Simulation summary

r²SCAN+rVV10 gives Sn2Mo2SSe7 (P3m1) a density of states within about 0.4 eV of the Fermi energy of 0.221 states/eV per atom. WC predicts that Hf2Zr2CN (Cmmm, orthorhombic) has a density of states within about 0.2 eV of the Fermi energy of 0.561 states/eV per atom. DFT-r2SCAN predicts that ZrTiSi (P4/nmm, tetragonal) has a ρλ along the c-axis of 23.58 10⁻¹⁶ Ω m². DFT-PBEsol predicts that Al2Se3 (R-3c) has a formation enthalpy of -0.81 eV atom⁻¹. As measured, Al2Se3 (phase not stated) has a formation enthalpy of -135.5 kcal/mol (298 K, combustion microbomb calorimetry). DFT-PBEsol predicts that CaCdSe2 (R-3m, rhombohedral) has a V/N of 23.9 Å³/atom. DFT-PBEsol gives BaCaZnAs2 (Cmc2_1, orthorhombic) a formation enthalpy of -1.01 eV atom⁻¹. r²SCAN+rVV10 predicts that PbAl2Si2O8 (P-3) has a m_e* of 0.62 m0. DFT-HSE06 gives Mg2SSe (I-42d, tetragonal) (-1% biaxial strain in the (001) plane) a calculated band gap E_g of 4.06 eV. DFT-r2SCAN gives BaSrGa4 (P6/mmm, hexagonal) a formation enthalpy of -0.59 eV atom⁻¹. BEEF-vdW predicts that Fe3PbGe2 (P-6m2, hexagonal) (on the lattice of Fe3Sn2Pb) has a density of states within about 0.2 eV of the Fermi energy of 0.608 states/eV per atom, a spin polarization ratio near the Fermi energy of -14.39 % and a maximum atom-resolved spin moment of 2.525 Bohr magnetons. QSGW predicts that SrYScTe4 (P2/m, monoclinic) (+1.6% biaxial strain in the (001) plane) has a calculated min. direct gap of 1.755 eV. DFT-PBEsol gives Zn2In3GaO8 (R-3m, rhombohedral) a softest optical mode frequency at q = 0 (negative if unstable) of 76.99 cm^-1, an orientationally averaged electronic relative permittivity ε_r,∞ of 4.699, a direction-averaged lattice contribution to the thermal conductivity at 300 K of 13.39 W/(m K), a phonon thermal conductivity perpendicular to the c-axis at 300 K of 13.11 W/(m K), a κ_L,c(300 K) of 13.94 W/(m K) and an orientation-averaged phonon thermal conductivity at 300 K for isotopically pure material of 13.49 W/(m K). DFT-PBEsol predicts that CdGaAsSe (R3m, rhombohedral) has a G_VRH of 26.86 GPa, a Young's modulus (Voigt–Reuss–Hill average) of 69.94 GPa, a stiffness matrix element C11 of 96.24 GPa, a stiffness matrix element C12 of 37.50 GPa, a stiffness matrix element C13 of 36.51 GPa and a stiffness matrix element C33 of 118.8 GPa. DFT-HSE06 predicts that Pb2AlTaO6 (Fm-3m, cubic) (at 4.5 GPa) has a calculated min. direct gap of 3.758 eV. PET-OMAD-S (machine-learned potential) gives Pb2Si2CGe3 (Cm, monoclinic) a V/N of 22.6 Å³/atom. PET-OMAD-S+D3(BJ) (machine-learned potential) predicts that Ga2Al2As3Sb (C2, monoclinic) (-3% biaxial strain in the (001) plane) has a softest optical mode frequency at q = 0 (negative if unstable) of 57.39 cm^-1. HSE06+D3 gives AsAt3 (R-3, rhombohedral) (at 3 GPa) a calculated min. direct gap of 1.883 eV. vdW-DF3-opt1 predicts that Al3PAs2 (I-4m2, tetragonal) (at 3 GPa) has a V/N of 21.3 Å³/atom. SevenNet-0 (machine-learned potential) predicts that TaAu3 (P-6m2, hexagonal) has a V/N of 18.5 Å³/atom. DFT (LDA) predicts that GaAlB2P4 (Amm2, orthorhombic) has a softest optical mode frequency at q = 0 (negative if unstable) of 100.7 cm^-1. DFT-PBEsol predicts that MgYZnGa (F-43m, cubic) has a V/N of 19.5 Å³/atom. DFT-HSE06 gives NbRh2Cu (P4/mmm, tetragonal) a calculated band gap E_g of 0.00 eV. LAK predicts that W3TiC4 (Pmm2, orthorhombic) has a density of states within about 0.2 eV of the Fermi energy of 0.497 states/eV per atom. PBEsol+DMFT gives V2GeN (P6_3/mmc, hexagonal) a largest paramagnetic-state d-shell local moment at long times of 0.300 Bohr magnetons, a largest instantaneous d-shell magnetic moment of 1.843 Bohr magnetons and an effective mass enhancement of 1.331. MACE-MPA-0 (machine-learned potential) gives HgBiOSe (C2, monoclinic) (remark: doubtful) a formation enthalpy of -0.71 eV atom⁻¹. PET-OMat-S (machine-learned potential) predicts that AgTlSSe (I2_12_12_1, orthorhombic) (remark: without LO-TO splitting) has an ω_max(Γ) of 236 cm^-1. DFT-PBEsol gives Li3Ga (Fm-3m, cubic) (remark: without LO-TO splitting) an ω_max(Γ) of 388 cm^-1. DFT-HSE06 predicts that Cs2PdH2 (I4/mmm) has a calculated band gap E_g of 1.99 eV. DFT-r2SCAN predicts that TaNbW6 (P4/mmm, tetragonal) has a phonon-limited basal-plane resistivity at 300 K of 5.144 μΩ-cm, an e-ph resistivity at 300 K (I ∥ c) of 4.988 μΩ-cm, an electron-phonon coupling parameter of 0.206 and a conduction-electron mean free path at 300 K of 20.90 nm. MACE-MPA-0 (machine-learned potential) predicts that CaAgGa2Ge (I4mm, tetragonal) has a formation enthalpy of -0.36 eV atom⁻¹. DFT-PBEsol gives LiMgCuSn (F-43m, cubic) (remark: doubtful: two programs disagree under PBEsol) a bulk resistivity at room temperature of 13.3 μΩ-cm. AM05 gives Pb3As4 (P-43m, cubic) a density of states within about 0.2 eV of the Fermi energy of 0.128 states/eV per atom.